Calculated properties

## lithiophilite (LMP)
r2SCAN+U, with HSE06's ε∞ results
highest vibration at Γ, with the longitudinal shift: 1167 cm⁻¹
static birefringence: 0.356

## Sc7V9O24 [P1]
r2SCAN+U, with HSE06's ε∞ results
highest vibration at Γ, with the longitudinal shift: 738 cm⁻¹

## TaOsTe4 [Pmn21]
Meep, on r2SCAN+rVV10 results
wire-grid extinction ratio at 248 nm: 34.6 dB
wire-grid transmittance at 248 nm: 45 %

## trigonal As2Se [No. 164]
r2SCAN+D4 results
density: 5.51 g/cm³
energy above competing phases: 30 meV/atom
states at Fermi level: 0.07 per eV per atom

## R-phase BFO
r2SCAN+U, at 0 K, by one route results
spontaneous polarisation: 103.8 μC/cm²
experiment: spontaneous polarisation = 100 μC/cm² (perovskite, R3c, remanent polarisation)

## CoIn8 [P-62m]
r²SCAN results
formation energy: 0.04 eV per atom

## orthorhombic Mg6Rh5Cu [No. 71]
r²SCAN results
product of λ and the phonons' mean square energy: 67 meV²
logarithmic mean energy of the phonons that couple in r2SCAN, with any correction for spin-orbit coupling: 14.9 meV

## orthorhombic Cs2Cu2ZrS4 [No. 21]
Boltzmann equation in r2SCAN+rVV10 results
share of the lattice thermal conductivity that is tunnelling between modes in r2SCAN with dispersion forces at 300 K: 8.20 %
ratio of the best direction's lattice thermal conductivity to the worst's at 300 K by the Boltzmann equation in r2SCAN: 1.46
lattice thermal conductivity in its worst direction at 300 K by the Boltzmann equation in r2SCAN: 1.10 W/(m K)
mean width of the phonons, as a share of their frequency, in r2SCAN with dispersion forces at 300 K: 4.4 %
mean lattice thermal conductivity at 300 K by the Boltzmann equation in r2SCAN: 1.43 W/(m K)

## monoclinic CuFeO3 [No. 10]
r2SCAN+U results
density: 5.50 g/cm³
energy above competing phases: 106 meV/atom

## monoclinic NaCr2Te4 [No. 10], gap: HSE06, wavelength: 248, period: 100, width: 30, height: 150
an index that was given by hand results
remark: with an index that was given by hand
wire-grid extinction ratio at 248 nm: 22.1 dB
wire-grid transmittance at 248 nm: 44 %
film's refractive index n at 248 nm: 1.64
film's extinction coefficient k at 248 nm: 1.92

## monoclinic Ag2HgSiTe3S [No. 8]
HSE06 results
theoretical least direct gap: 1.12 eV

## cubic MgSc2Te4 [No. 227]
r2SCAN+rVV10 results
magnetic moment: 0.00 μB per atom

## triclinic Cd2B2O5 (cadmium pyroborate) [No. 2]
HSE06 results
magnetic moment: 0.00 μB per atom

## tetragonal Bi2OSe2 [No. 129]
r2SCAN+rVV10 results
shear modulus: 25 GPa
Young's modulus: 66 GPa

## cubic GdNi7O12 [No. 204]
r2SCAN+DMFT at 600 K with no U on the anions, paramagnetic, from the conductivity under 0.5 eV results
plasma energy of the conductivity under 0.5 eV by DMFT: 3.12 eV

## langbeinite-type Na2Mg2(SO4)3
r²SCAN results
volume: 12.4 Å³ per atom

## rhombohedral LiScO2 (lithium scandate) [No. 166]
r²SCAN results
lattice thermal conductivity along a at 300 K by the Boltzmann equation in r2SCAN: 6.03 W/(m K)
lattice thermal conductivity along b at 300 K by the Boltzmann equation in r2SCAN: 6.03 W/(m K)
lattice thermal conductivity along c at 300 K by the Boltzmann equation in r2SCAN: 3.65 W/(m K)
free path beyond which half of the heat is carried at 300 K by the Boltzmann equation in r2SCAN: 6.0 nm
mean lattice thermal conductivity with one isotope of each element at 300 K by the Boltzmann equation in r2SCAN: 5.26 W/(m K)
share of the heat-carrying phonons' scattering that is by four-phonon collisions at 300 K by the Boltzmann equation in r2SCAN: 26.0 %

## KMn3O6 [Cm]
r2SCAN+U results
largest atomic moment: 3.35 μB
magnetisation: 0.00 T
lead of parallel spins over the best other order: -8 meV per magnetic atom

## monoclinic Ag2NiF6 [No. 14]
r²SCAN results
magnetic moment: 0.00 μB per atom

## triclinic BaGa2SiS6 [No. 1]
HSE06 results
formation energy: -1.17 eV per atom

## Mn3OF5 [C2/m]
r2SCAN+U results
volume: 12.5 Å³ per atom

## MgHg2Te3 [Cc], temperature: 300, mass of: Hg, mass: 112.4
Boltzmann equation in r2SCAN+rVV10, with Hg's mass set to 112.4 results
share of the heat-carrying phonons' scattering that is by four-phonon collisions at 300 K by the Boltzmann equation in r2SCAN, with one element's mass changed: 36.4 %
free path beyond which half of the heat is carried at 300 K by the Boltzmann equation in r2SCAN, with one element's mass changed: 14.2 nm
lattice thermal conductivity along a at 300 K by the Boltzmann equation in r2SCAN, with one element's mass changed: 0.59 W/(m K)
lattice thermal conductivity along b at 300 K by the Boltzmann equation in r2SCAN, with one element's mass changed: 0.55 W/(m K)
lattice thermal conductivity along c at 300 K by the Boltzmann equation in r2SCAN, with one element's mass changed: 0.60 W/(m K)

## Ba2BiNbO6 [R-3]
the Wannier-Mott model (on r2SCAN's masses and permittivity) results
binding energy of the exciton by the Wannier-Mott model: 0.104 eV
radius of the exciton by the Wannier-Mott model: 12.6 Å

## tetragonal AgReF6 [No. 132]
r²SCAN results
formation energy: -2.09 eV per atom

## Nb12GaSn3 [Pmmm]
r2SCAN, from the Fermi surface results
mean plasma frequency: 3.04 eV

## grossite CA2
HSE06 results
formation energy: -3.17 eV per atom
experiment: formation enthalpy = -3999 kJ/mol (grossite, 298 K)

## monoclinic PbCu2O2 [No. 15], temperature: 900, bands: hse06, carriers: holes, doping: 19
r2SCAN's bands fitted to HSE06's (with spin-orbit coupling) results
band gap of the bands used, in HSE06 with spin-orbit coupling: 1.72 eV

## monoclinic CaLaCoNbO6 [No. 7]
r²SCAN results
magnetic moment: 0.00 μB per atom

## NiVF6 [R-3]
HSE06 results
birefringence at 193 nm on HSE06's bands: 0.251
refractive index at 193 nm on HSE06's bands: 1.97

## InGa2Te3 [C2/m]
r2SCAN+rVV10 results
lattice thermal conductivity in its best direction at 300 K by the Boltzmann equation in r2SCAN: 7.62 W/(m K)

## rhombohedral LiSbTeO6 [No. 146], temperature: 300
derived from AMSET without the carriers' screening of phonons (r2SCAN's bands fitted to HSE06's, with spin-orbit coupling), and from the phonons' Boltzmann equation (r2SCAN) results
peak figure of merit with electrons at 600 K for the lattice scaled from 300 K: 0.013

## tetragonal Sr3Al2O6 (tristrontium aluminate) [No. 139]
r2SCAN+rVV10 results
formation energy: -3.24 eV per atom
experiment: Sr3Al2O6 (Pa-3): formation enthalpy = -3544.7 kJ/mol (298 K)